Crystal & Symmetry & System & Theory & Result \\
\hline
Au$_3$InSc$_4$ & R$\bar{3}$m, rhombohedral & - & HSE06 & electronic density of states near the Fermi level (within about 0.2 eV) 0.503 states/eV per atom \\
RuV$_2$ & - & (0001)-oriented film, parent-cubic {111} orientation, thickness of about 13 Å, with replacement of the outermost vanadium by niobium & HSE06 & electronic density of states near the Fermi level (within about 0.2 eV) 0.548 states/eV per atom \\
AlCCrTa & - & (10$\bar{1}$0)-oriented film, thickness ≈ 8 Å, indices referred to the ordered cell & HSE06 & electronic density of states near the Fermi level (within about 0.2 eV) 0.298 states/eV per atom; spin polarization near E$_F$ 10.34 %; largest local magnetic moment (spin contribution) 2.817 μ_B \\
NbTa$_2$ (10$\bar{1}$0) surface & P$\bar{3}$m1, trigonal & film 16.1 angstroms in thickness & r2SCAN & electronic density of states near the Fermi level (within about 0.2 eV) 1.358 states/eV per atom \\